Compound & Case & Method & Remark & Energy to move a solute from an interstitial site in bulk CuAl$_{2}$ to the TaN fracture surface (negative if bound) [eV] \\
\hline
interstitial C at the Al-terminated θ-CuAl$_{2}$(001)/Ta-terminated WC-type TaN(0001) coincidence interface & 1 solute per 1.08 nm², 3:15 surface unit cell match, twist angle 15°, TaN strain 0.1% and -3.7% & DFT-r2SCAN & not checked against measurements; an idealized interface, with no sites tried inside the TaN; the fracture surfaces are metastable; may depend strongly on the coverage; the host has moments that may be an artifact; the conductor would break within itself first & -1.39 \\